Simulation summary

## Nb3VCu8 (space group C2/m, no. 12)
DFT-PBEsol results
remark: doubtful: it relaxed to a cell whose proportions differ from the given one's by over 8%
density of states within about 0.4 eV of the Fermi level: 0.629 states/eV per atom
energy of mixing from NbCu2 and VCu2 in the Immm structure: 0.064 meV/atom

## UCu2Si2 (space group I4/mmm, no. 139), Sr substitutional on U (Sr_U), 1 in 5
HSE12s results
density of states within about 0.4 eV of the Fermi level: 0.225 states/eV per atom
spin polarisation near the Fermi level: 20.66 %
net spin moment of the cell: 8.902 μB
largest spin moment on one atom: 2.038 μB

## TaNbSn2S4Se4 (space group P-1, no. 2)
TM results
density of states within about 0.4 eV of the Fermi level: 0.358 states/eV per atom

## PtTa2S6 (space group C2/m, no. 12), Sb substitutional on S (Sb_S) (site 2 of 3), 1 in 18
r2SCAN+D3(BJ) results
density of states within about 0.4 eV of the Fermi level: 0.195 states/eV per atom

## RuCo2NiAl4 (space group P4/mmm, no. 123), neutral Ru vacancy (V_Ru), 32-atom cell
OFR2 results
density of states within about 0.4 eV of the Fermi level: 0.516 states/eV per atom

## Nb5Si3 (space group Fmmm), Au substituting for Nb (11-fold site), 1 in 20
r2SCAN+SOC results
density of states within about 0.4 eV of the Fermi level: 0.392 states/eV per atom

## Zr6IrTe2 (space group P-62m, no. 189)
DFT-PBEsol results
density of states within about 0.4 eV of the Fermi level: 0.703 states/eV per atom

## RhCu2 (space group P-3m1, no. 164), Ag substitutional on Rh (Ag_Rh), 1 in 9
rev-vdW-DF2 results
density of states within about 0.4 eV of the Fermi level: 0.706 states/eV per atom

## LaPdCd (space group P31m, no. 157), neutral Pd self-interstitial (Pd_i), 27-atom cell
DFT-HSE06 results
density of states within about 0.4 eV of the Fermi level: 0.548 states/eV per atom

## In (space group I4/mmm), Au substituting for In, 1 in 32
rMS-RPBEl results
density of states within about 0.4 eV of the Fermi level: 0.421 states/eV per atom

## Ti2Sn (space group P6_3/mmc, no. 194), Zr substitutional on Ti (Zr_Ti) (14-fold site), 1 in 24
DFT-r2SCAN results
density of states within about 0.4 eV of the Fermi level: 0.769 states/eV per atom

## Sr2Rh3Sn (space group R-3m, no. 166), neutral Sn on the Rh site (Sn_Rh), 24-atom cell
DFT-r2SCAN results
density of states within about 0.4 eV of the Fermi level: 0.508 states/eV per atom

## Ca2Ir2GaSi (space group P4mm, no. 99), neutral Ir on the Ca site (Ir_Ca) (8-fold site), 24-atom cell
DFT-PBEsol results
density of states within about 0.4 eV of the Fermi level: 0.399 states/eV per atom

## SrHgPb (space group Cmc2_1, no. 36), Ta substitutional on Sr (Ta_Sr), 1 in 8
DFT-PBEsol results
density of states within about 0.4 eV of the Fermi level: 0.420 states/eV per atom

## L12 Ag3In, Al substitutional on In (Al_In), 1 in 8
DFT-PBEsol results
remark: doubtful
density of states within about 0.4 eV of the Fermi level: 0.312 states/eV per atom

## Ti2Si3 (space group P6_3/mmc, no. 194), Zr substitutional on Ti (Zr_Ti), 1 in 16
DFT-PBEsol results
density of states within about 0.4 eV of the Fermi level: 0.539 states/eV per atom

## D024 TiPt3, In substitutional on Ti (In_Ti) (site 1 of 2), 1 in 8
BEEF-vdW results
remark: doubtful: the average over energy may be far from the value at the Fermi level itself, and can even change the other way
density of states within about 0.4 eV of the Fermi level: 0.528 states/eV per atom

## Ti2NbCN2 (space group I4/mmm, no. 139)
HSEsol results
density of states within about 0.4 eV of the Fermi level: 0.296 states/eV per atom

## AuCuSn2 (space group P1), Ge substituting for Sn (site 3 of 6), 1 in 12
HISS results
density of states within about 0.4 eV of the Fermi level: 0.308 states/eV per atom

## Ti4Ta4C7N (space group C2/m, no. 12), close pair
DFT-HSE06 results
density of states within about 0.4 eV of the Fermi level: 0.235 states/eV per atom

## HfAuAg (space group P4/nmm, no. 129), neutral Ag on the Au site (Ag_Au), 24-atom cell
LAK results
density of states within about 0.4 eV of the Fermi level: 0.374 states/eV per atom

## BaPd3Ga4 (space group P4/mmm, no. 123)
DFT-PBEsol results
density of states within about 0.4 eV of the Fermi level: 0.458 states/eV per atom

## Hf3VTe8 (space group R-3m, no. 166)
DFT (LDA) results
remark: doubtful
density of states within about 0.4 eV of the Fermi level: 0.479 states/eV per atom
largest spin moment on one atom: 1.302 μB

## MnPd4Zn3 (space group Pmmm, no. 47)
r2SCAN+rVV10 results
density of states within about 0.4 eV of the Fermi level: 0.248 states/eV per atom
spin polarisation near the Fermi level: -15.89 %
largest spin moment on one atom: 4.242 μB

## Sr8Pd5Au (space group I-4, no. 82)
DFT-PBEsol results
density of states within about 0.4 eV of the Fermi level: 0.468 states/eV per atom

## NiHfP2 (space group P4/nmm, no. 129)
DFT (LDA) results
density of states within about 0.4 eV of the Fermi level: 0.508 states/eV per atom

## BaAu3Si (space group I4mm, no. 107)
DFT-PBEsol results
density of states within about 0.4 eV of the Fermi level: 0.416 states/eV per atom

## AgCu4AuSn2 (space group Amm2, no. 38), Zn substitutional on Ag (Zn_Ag), 1 in 4
DFT-HSE06 results
density of states within about 0.4 eV of the Fermi level: 0.210 states/eV per atom

## CaNiAsN (space group P4/nmm, no. 129), Ti substitutional on Ca (Ti_Ca), 1 in 8
DFT-PBEsol results
density of states within about 0.4 eV of the Fermi level: 0.370 states/eV per atom

## TiHfZrTaSe8 (space group Cm, no. 8)
MS-B86bl results
density of states within about 0.4 eV of the Fermi level: 0.335 states/eV per atom

## TiVInC (space group P6_3mc, no. 186), neutral Ti self-interstitial (Ti_i), 32-atom cell
r2SCAN+D3(BJ)-ATM results
remark: doubtful: a missing or small moment may come from starting with too little spin, or none
density of states within about 0.4 eV of the Fermi level: 0.551 states/eV per atom

## Ba2Rh (space group P4_2/mnm, no. 136), neutral interstitial O atom (O_i), 24-atom cell
DFT-PBEsol results
density of states within about 0.4 eV of the Fermi level: 0.712 states/eV per atom